Within HISS, a Re substitutional on Hf in monoclinic hafnium oxide (P2₁/c, no. 14) (spin-polarized, total moment 2 μB at charge state -1 and 3 μB at charge state -2) (remark: a lower electronic state was found; one charge is never the lowest (negative U); the spin is unsure; one vibration describes it poorly; the host also self-traps holes; such values missed their lab check) is found to have a photoluminescence linewidth at 0 K for recombination of a valence-band hole with the defect in charge state -2 of 0.43 eV. Within DD-r2SCAN, an Ir interstitial in 4H-silicon carbide (P6₃mc, no. 186) (spin-polarized, total moment 1 μB at charge state 0 and 0 μB at charge state -1) (remark: such values missed their lab check) is found to have an emission linewidth at 0 K for electron capture by the 0 charge state of 0.34 eV and a photoluminescence linewidth at 0 K for recombination of a valence-band hole with the defect in charge state -1 of 0.32 eV. Within HSE06 hybrid DFT, C on N's site in wurtzite AlN (P63mc) (net spin 1 μB at charge +4 and 0 μB at charge +3) (remark: it has rearranged away from the named sites; one charge is never the lowest (negative U); an unsure charge correction; such values missed their lab check) is found to have an emission linewidth at 0 K for electron capture by the +4 charge state of 0.56 eV. A Mo interstitial in wurtzite gallium nitride (M_tot = 0 μ_B at q = +4, M_tot = 1 μ_B at q = +3, metastable state at q = +3) was studied in HISS (remark: a lower electronic state was found; an unsure charge correction; such values missed their lab check), where its emission linewidth at 0 K for electron capture by the +4 charge state equals 0.46 eV. Within HSE06 hybrid DFT, a Ca interstitial in diamond cubic silicon (Fd3̄m, no. 227) (spin-polarized, total moment 0 μB at charge state +2 and 1 μB at charge state +1) (remark: such values missed their lab check) is found to have an emission linewidth at 0 K for electron capture by the +2 charge state of 0.05 eV and a photoluminescence linewidth at 0 K for recombination of a valence-band hole with the defect in charge state +1 of 0.07 eV. Within r2SCAN meta-GGA, a vacancy of N next to a vacancy of Si in beta-Si3N4 (P63/m) (on the N site with 3 Si neighbours at a mean 1.73 Å, net spin 1 μB at charge 0 and 0 μB at charge -1, in a metastable form at charge -1) (remark: such values missed their lab check) is found to have an emission linewidth at 0 K for electron capture by the 0 charge state of 0.56 eV and a photoluminescence linewidth at 0 K for recombination of a valence-band hole with the defect in charge state -1 of 0.46 eV. A Cr substitutional on Si in low quartz (silica) (spin-polarized, total moment 2 μB at charge state 0 and 3 μB at charge state -1) was studied in HSE06 hybrid DFT (remark: such values missed their lab check), where its emission linewidth at 0 K for electron capture by the 0 charge state equals 0.62 eV and its photoluminescence linewidth at 0 K for recombination of a valence-band hole with the defect in charge state -1 equals 0.64 eV. Within r2SCAN meta-GGA, a Ni substitutional on Ga in β-gallium oxide (Ga site in a shell of 6 O, mean radius 2.00 Å, charge states +1 and 0 with net moments of 0 μB and 1 μB respectively) (remark: such values missed their lab check) is found to have an emission linewidth at 0 K for electron capture by the +1 charge state of 0.52 eV.